Calculated properties

Within AM05, CHfNTi (space group P4/mmm) ((001) biaxial strain, ε = -2%) is found to have a density of states within about 0.2 eV of the Fermi level of 0.265 states/eV per atom and a mean Fermi velocity of 7.255 10⁵ m/s. Within DFT-LDA, a 2D form of In2Te3 is found to have a density of states within about 0.2 eV of the Fermi level of 0.408 states/eV per atom. Within DFT (PBE), NbWMo (space group P3m1) (-1% biaxial strain in the (0001) plane) (remark: doubtful: the average over energy may be far from the value at the Fermi level itself, and can even change the other way) is found to have a density of states within about 0.2 eV of the Fermi level of 0.489 states/eV per atom. Within DFT (PBEsol), Al3CoNi (space group R3m) ((0001) biaxial strain, ε = -1%) is found to have a density of states within about 0.2 eV of the Fermi level of 0.917 states/eV per atom, a spin polarisation near the Fermi level of -47.71 %, a largest spin moment on one atom of 1.125 μB, an energy relative to the unstrained cell of 1.338 meV/atom and a mean in-plane stress, positive in tension of -1.633 GPa. Within AM05, IrNiRu2 (space group Pmm2) (uniaxial strain ∥ [100]: +0.5%) is found to have a density of states within about 0.2 eV of the Fermi level of 1.190 states/eV per atom and a mean Fermi velocity of 3.096 10⁵ m/s. A15 Nb3Si (space group Pm-3n) (at 2 GPa) was studied in rSCAN, where its density of states within about 0.2 eV of the Fermi level equals 1.263 states/eV per atom. GePb2Sn (space group P3m1) was studied in DFT (PBE), where its density of states within about 0.2 eV of the Fermi level equals 0.582 states/eV per atom and its mean Fermi velocity equals 7.315 10⁵ m/s. Within DFT (PBEsol), FeMnNi2 (space group I-4m2) (uniaxial strain ∥ [100]: -0.75%) (remark: not the ground state; doubtful: the cells may be in different spin or electronic states, so their differences needn't come from the stated change) is found to have a density of states within about 0.2 eV of the Fermi level of 0.950 states/eV per atom, a mean Fermi velocity of 2.392 10⁵ m/s, a spin polarisation near the Fermi level of -20.90 %, a largest spin moment on one atom of 3.026 μB, an energy relative to the unstrained cell of 5.653 meV/atom and a uniaxial stress, positive in tension of -1.151 GPa. Within DFT-LDA, Zn3Pt3Si2 (space group Pmmm) is found to have a density of states within about 0.2 eV of the Fermi level of 0.281 states/eV per atom. Ta2Nb2WP5 (space group R-3m) was studied in DFT (PBE), where its density of states within about 0.2 eV of the Fermi level equals 0.705 states/eV per atom. Within DFT (PBEsol), SiSn (space group Cm) (uniaxial strain ∥ [010]: -1%) is found to have a density of states within about 0.2 eV of the Fermi level of 0.083 states/eV per atom, an energy relative to the unstrained cell of 0.815 meV/atom and a uniaxial stress, positive in tension of -0.927 GPa. Within DFT (PBE), Co2Ni2PdPt3 (space group Pmm2) is found to have a density of states within about 0.2 eV of the Fermi level of 1.396 states/eV per atom, a spin polarisation near the Fermi level of -66.79 % and a largest spin moment on one atom of 1.946 μB.